Simulation summary

α-cristobalite SiO2(101) with a single-silanol density of 4.9 nm⁻², reaction O-Sn(tBu)(NMe2)2* + NH3 → O-Sn(tBu)(NH2)(NMe2)* + HNMe2 (co-reactant's ligand exchange; following O-H* + Sn(tBu)(NMe2)3 → O-Sn(tBu)(NMe2)2* + HNMe2; the grafted Sn is bonded to one O of the surface), 1.63 nm² cell / r²SCAN+rVV10 / highest occupied level of the slab (before the step, relative to vacuum): -5.40 eV / lowest unoccupied level of the slab (before the step, relative to vacuum): -1.45 eV / change in the cell's outward dipole (at the transition state, from the surface before the step): 0.26 e Å
pristine (110) facet of GaP, reaction P2(g) → P2* (adsorption of a growth species), 1.25 nm² cell / r²SCAN+rVV10 (remark: its k-points omit Γ, so the gap may be too wide) / highest occupied level of the slab (before adsorption, relative to vacuum): -5.79 eV / lowest unoccupied level of the slab (before adsorption, relative to vacuum): -3.92 eV / highest occupied level of the slab (with the molecule adsorbed, relative to vacuum): -5.91 eV / lowest unoccupied level of the slab (with the molecule adsorbed, relative to vacuum): -4.31 eV
slab of Si(110) whose top-layer atoms are each capped with one H, etch step (*Si)SiF3 + F2(g) → *SiF + SiF4(g) (F2 breaking the last Si-Si back bond; once the site has reacted with 2 HF), 1.25 nm² cell / r²SCAN+rVV10 (remark: its k-points omit Γ, so the gap may be too wide; may include the relief of strain in an etched pit) / highest occupied level of the slab (after the step, with any gaseous product gone, relative to vacuum): -5.40 eV / lowest unoccupied level of the slab (after the step, with any gaseous product gone, relative to vacuum): -3.31 eV
4H-SiC(0001) with 1 ML OH (one per top Si), reaction O-H* + AlMe3 → O-AlMe2* + CH4 (first ligand exchange), 0.98 nm² cell / r²SCAN+rVV10 (remark: on the hexagonally stacked one of this polytype's two terraces) / highest occupied level of the slab (before the step, relative to vacuum): -5.79 eV / lowest unoccupied level of the slab (before the step, relative to vacuum): -3.01 eV / change in the cell's outward dipole (at the transition state, from the surface before the step): -0.08 e Å
Ge(110), with one H on each top Ge atom, etch step (*Ge)(*GeH)2GeCl + H2O(g) → (*Ge)(*GeH)GeCl(OH) + *GeH2 (H2O breaking the Ge-Ge chain bond), 1.36 nm² cell / r²SCAN+rVV10 (remark: its k-points omit Γ, so the gap may be too wide) / highest occupied level of the slab (before the step, relative to vacuum): -5.20 eV / lowest unoccupied level of the slab (before the step, relative to vacuum): -3.07 eV
AlN(10-10), with one NH2 on each top Al and one H on each top N, reaction N-AlH2(NMe3)* + NH3 → N-AlH(NH2)(NMe3)* + H2 (co-reactant's ligand exchange; following N-H* + AlH3(NMe3) → N-AlH2(NMe3)* + H2; the grafted Al is bonded to one N and two NH2 of the surface), 0.93 nm² cell / r²SCAN+rVV10 (remark: other bonds change too) / highest occupied level of the slab (after the step, with any gaseous product gone, relative to vacuum): -5.01 eV / lowest unoccupied level of the slab (after the step, with any gaseous product gone, relative to vacuum): -0.95 eV / change in the cell's outward dipole (after the step, with any gaseous product gone, from the surface before the step): -0.24 e Å
(0001)-oriented beta-Si3N4 with surface concentrations of 6.0 NH2/nm2 and 6.0 NH/nm2, reaction N-H* + Al(OiPr)3 → N-Al(OiPr)2* + iPrOH (first ligand exchange), 1.50 nm² cell / r²SCAN+rVV10 / highest occupied level of the slab (before the step, relative to vacuum): -4.24 eV / lowest unoccupied level of the slab (before the step, relative to vacuum): -0.54 eV / change in the cell's outward dipole (at the transition state, from the surface before the step): -0.10 e Å
hydroxylated monoclinic HfO2(-111) surface bearing 2.3 terminal OH and 2.3 bridging OH per nm², reaction O-H* + NbCl5 → O-NbCl4* + HCl (first ligand exchange), 1.31 nm² cell / r²SCAN+rVV10 (remark: a surface atom is also pulled from its site; other bonds change too) / highest occupied level of the slab (after the step, with any gaseous product gone, relative to vacuum): -7.35 eV / lowest unoccupied level of the slab (after the step, with any gaseous product gone, relative to vacuum): -4.33 eV / change in the cell's outward dipole (after the step, with any gaseous product gone, from the surface before the step): -0.42 e Å
CrF3(01-12) surface at its five-coordinated site, 1.27 nm² cell / HSE06-D3(BJ)//r²SCAN+rVV10 / highest occupied level of the slab (relative to vacuum): -9.53 eV / lowest unoccupied level of the slab (relative to vacuum): -5.90 eV